DFT results

When ordered Ta<sub>0.5</sub>Nb<sub>0.5</sub>P (space group P3m1, trigonal) is calculated with PET-OMat-S (machine-learned potential), the volume per atom is 19 A^3/atom.
We ran PET-OMAD-S (machine-learned potential) on ordered Na<sub>0.5</sub>Li<sub>0.5</sub>S (space group P6<sub>3</sub>/mmc, hexagonal) (+1.5% biaxial strain in the (0001) plane) and found that its volume per atom is 19 A^3/atom.
We ran PBE+U on V<sub>7</sub>AgO<sub>12</sub> (space group C2/m, monoclinic) and found that its volume per atom is 11 A^3/atom.
When Th<sub>2</sub>CeO<sub>6</sub> (space group Immm, orthorhombic) is calculated with r2SCAN+D4, the volume per atom is 14 A^3/atom.